Computed values

ωB97X-D3(BJ) predicts that gaseous SiH3(NCO)⁺ (doublet, cation of: (isocyanato)silane) has a stockholder (Hirshfeld) charge on Si of 0.57 e, a minimum Hirshfeld atomic charge q(H) of 0.00 e, a maximum H partial atomic charge (Hirshfeld) of 0.02 e, a Hirshfeld charge on the isocyanato ligand of 0.41 e, a Hirshfeld spin density on Si of 0.06 and a minimum Hirshfeld atomic spin population ρ_s(H) of 0.01.
B2GP-PLYP-D3(BJ)//ωB97X-D3(BJ) predicts that the gas-phase dissociative electron attachment e⁻ + HfCl(NH2)2 → HfCl(NH2) + NH2⁻ (remark: not checked against measurements; the spin-orbit correction may lower a closed shell slightly too much) has a reaction threshold energy from thermochemistry at 0 K of 3.79 eV.
DD-PBE0 on HSE06 geometries gives the B–P complex (B_Si–P_Si) in low quartz (O2Si) (charge +1, spin 1/2, about C1 symmetry, nucleus: P with 4 O at 1.51 to 1.54 Å, part of the defect, 3.87 Å from the atom with the most spin) (remark: the isotropic part lacks core polarization) an isotropic hfcc a(³¹P) of -2.95 MHz and an axial hyperfine parameter b of phosphorus-31 (with A∥ = a + 2b) of 0.37 MHz.
DFT (r2SCAN) gives a Zn atom (bonded to 5 O; to 6 O without the defect; 2.58 Å from the defect) at an O vacancy (charge 0; the missing O was bonded to 1 In, 1 Ga and 2 Zn; nearest metals Ga at 1.5 Å, Zn at 1.7 Å, In at 2.3 Å, Zn at 2.6 Å and Zn at 3.3 Å) in amorphous InGaZnO4 (remark: such values missed their lab check; a learned potential made the glass) a ⁶⁷Zn quadrupole coupling C_Q (eQV_zz/h) of 22.9 MHz and a η (EFG) of 0.37.
scalar-relativistic MP2 gives an isolated pair of neutral Cs and Au atoms (lowest electronic state found, head-on collision, by centre-of-mass energy) (remark: not checked against measurements; less sure, as one determinant describes the pair poorly) an internuclear separation at closest approach for E = 1000 eV of 0.781 Å.
r2SCAN+rVV10 gives HfF4 adsorbate on a bare β-Mo2N(001) slab (intact molecule, surface coverage 0.69 nm^-2) (remark: this method missed its lab check; the surface is metastable, as it has a lower form) an adsorption energy E_ads (negative = exothermic) of -3.05 eV.
r2SCAN (VASP) predicts that the As vacancy at the intrinsic stacking fault on (111) in InAs (F-43m) (charge +1, relative to its site in the bulk on the polar fault's lower-energy side) (remark: not checked against measurements; uncertain by about 0.005 eV from the potential step across the fault) has a site energy at 0.4 Å from the fault center toward the anion face (hexagonal stacking) of -0.020 eV, a relative energy of the site with local hexagonal stacking 3.1 Å from the fault midplane on the cation-face side of -0.023 eV, a relative energy of the site in a cubic-stacked layer 4.0 Å from the fault centre towards the anion-terminated face of 0.021 eV and a relative energy of the site in a cubic-stacked layer 11.1 Å from the fault centre towards the anion-terminated face of 0.029 eV.
harmonic transition-state theory on r2SCAN+rVV10//rev-vdW-DF2 predicts that the bond scission of adsorbed SiH2OH that gives SiHOH* and H* on molybdenum (110) (remark: the same calculation in rev-vdW-DF2 missed its lab check on barriers) has a log10 k_fwd (s⁻¹) at 200 °C of 12.9, a log10 k_fwd (s⁻¹) at 300 °C of 13.0, a log10 k_fwd (s⁻¹) at 400 °C of 13.1 and a log10(k_rev/s⁻¹) at 300 °C, per site at unit coverages of 8.4.